DFT results

## CsCeSn2Cl8 [P-1]
r2SCAN+U results
Ce magnetic moment: 0.99 Bohr magnetons

## AgYbSi [#189]
r²SCAN results
Yb magnetic moment: 0.40 Bohr magnetons

## NbTi5Sb2 [#115]
r²SCAN results
Nb magnetic moment: -0.10 Bohr magnetons
Sb magnetic moment: -0.04 Bohr magnetons

## ScHf2NbCo8 [R3m]
r²SCAN results
Sc magnetic moment: -0.29 Bohr magnetons
Nb magnetic moment: -0.30 Bohr magnetons

## PtRhNiTi [#47]
r²SCAN results
Ti magnetic moment: -0.14 Bohr magnetons
Ni magnetic moment: 0.59 Bohr magnetons
Rh magnetic moment: 0.25 Bohr magnetons
Pt magnetic moment: 0.13 Bohr magnetons

## CrMg30BaO32 [#123]
r2SCAN+U results
Cr magnetic moment: 3.15 Bohr magnetons

## FeMn3Ti4 [#123]
r²SCAN results
Fe magnetic moment: 1.46 Bohr magnetons

## NbEuSr2O6 [#14]
r²SCAN results
Eu magnetic moment: 5.92 Bohr magnetons

## Rh2Ni5Fe4 [#2]
r²SCAN results
Rh magnetic moment: 0.71 Bohr magnetons

## RhCa2SrBa [#123]
r²SCAN results
Ba magnetic moment: 0.21 Bohr magnetons
Rh magnetic moment: 0.15 Bohr magnetons

## UMnRa2O6 [#225]
r2SCAN+U results
Mn magnetic moment: 4.23 Bohr magnetons
U magnetic moment: 0.19 Bohr magnetons

## Mn2SrKBr8 [#147]
r2SCAN+U+rVV10 results
Mn magnetic moment: 4.27 Bohr magnetons

## Ga2Y5 [#15]
r²SCAN results
Ga magnetic moment: -0.05 Bohr magnetons

## AmLiSe2 [#166]
r²SCAN results
Am magnetic moment: 6.02 Bohr magnetons
Se magnetic moment: -0.15 Bohr magnetons

## hexagonal VBaSe3
r²SCAN results
V magnetic moment: 1.45 Bohr magnetons
Se magnetic moment: -0.15 Bohr magnetons

## RuY6O12 [#148]
r²SCAN results
Ru magnetic moment: 1.10 Bohr magnetons

## Cr2Cu3O8 [#2]
r2SCAN+U results
Cr magnetic moment: -0.59 Bohr magnetons

## AuPd2Co [#123]
r²SCAN results
Co magnetic moment: 2.25 Bohr magnetons
Pd magnetic moment: 0.26 Bohr magnetons

## Co2LaSi [#63]
r²SCAN results
La magnetic moment: -0.11 Bohr magnetons

## MgYSi [#62]
r²SCAN results
Y magnetic moment: 0.17 Bohr magnetons
Si magnetic moment: -0.03 Bohr magnetons

## ZnCa2Ba [#99]
r²SCAN results
Zn magnetic moment: 0.06 Bohr magnetons

## GaYb3C [#221]
r²SCAN results
Yb magnetic moment: 0.43 Bohr magnetons
Ga magnetic moment: 0.30 Bohr magnetons
C magnetic moment: 0.20 Bohr magnetons

## AuNi4Zr [#216]
r²SCAN results
Zr magnetic moment: -0.07 Bohr magnetons
Ni magnetic moment: 0.21 Bohr magnetons

## Fe5Cr [#12]
r²SCAN results
Cr magnetic moment: -2.38 Bohr magnetons